Computed values

Q: What does r²SCAN+rVV10 give for AgSn$_2$Sb$_3$ in Cc, No. 9?
A: The shortest Ag–Sb distance is 2.68 angstrom and the shortest Sn–Sb distance is 2.80 angstrom.

Q: What does r²SCAN give for Ni$_3$FeS$_4$ in P-43m, No. 215?
A: The shortest Fe–S distance is 2.18 angstrom and the shortest Ni–S distance is 2.21 angstrom.

Q: What does r²SCAN+rVV10 give for TiV2Se6 in C2/m?
A: The shortest V–Se distance is 2.45 angstrom and the shortest Ti–Se distance is 2.52 angstrom.

Q: What does r²SCAN give for LaCoRhSi$_2$ in I-4m2, No. 119?
A: The shortest Co–Si distance is 2.36 angstrom, the shortest Rh–Si distance is 2.36 angstrom and the shortest La–Si distance is 3.22 angstrom.

Task: estimate the r²SCAN result for CuMo$_2$O$_7$ in P2/c, No. 13.
Answer: shortest Mo–O distance 1.72 angstrom and shortest Cu–O distance 1.89 angstrom

Task: estimate the r²SCAN+U result for CeBrCl2 in P21/m.
Answer: shortest Ce–Cl distance 2.92 angstrom and shortest Ce–Br distance 3.08 angstrom

Q: What does r²SCAN+U give for FeIF3 in P21/c?
A: The shortest Fe–F distance is 1.81 angstrom and the shortest I–I bond length is 2.70 angstrom.

Task: estimate the r²SCAN result for SrThN$_2$ in P6$_3$/mmc, No. 194.
Answer: shortest Th–N distance 2.50 angstrom and shortest Sr–N distance 2.79 angstrom

Task: estimate the r²SCAN result for VNi$_{14}$Si in P4/mmm, No. 123.
Answer: shortest Ni–Si distance 2.45 angstrom, shortest Ni–Ni bond length 2.46 angstrom and shortest V–Ni distance 2.46 angstrom

Q: What does r²SCAN give for CuGeTeO$_6$ in C2/c, No. 15?
A: The shortest Ge–O distance is 1.87 angstrom, the shortest Te–O distance is 1.90 angstrom and the shortest Cu–O distance is 2.00 angstrom.

Task: estimate the r²SCAN+U result for MgMn$_3$TiO$_8$ in P1, No. 1.
Answer: shortest Mn–O distance 1.84 angstrom, shortest Ti–O distance 1.84 angstrom and shortest Mg–O distance 1.94 angstrom

Q: What does r²SCAN give for Zr3PdZn2 in P4/mmm?
A: The shortest Zr–Zn distance is 2.88 angstrom and the shortest Zr–Pd distance is 2.89 angstrom.

Q: What does r²SCAN+U give for LaAlNpO6 in P-31c?
A: The shortest Al–O distance is 1.93 angstrom, the shortest Np–O distance is 2.06 angstrom and the shortest La–O distance is 2.45 angstrom.

Task: estimate the r²SCAN result for HgZnO$_2$ in Pna2$_1$, No. 33.
Answer: shortest Zn–O distance 1.93 angstrom and shortest Hg–O distance 2.01 angstrom

Q: What does r²SCAN give for K$_5$TcO$_6$ in C2/m, No. 12?
A: The shortest Tc–O distance is 1.89 angstrom and the shortest K–O distance is 2.58 angstrom.

Task: estimate the r²SCAN result for Fe$_6$Ga$_2$B in P-62m, No. 189.
Answer: shortest Fe–B distance 2.12 angstrom and shortest Fe–Ga distance 2.50 angstrom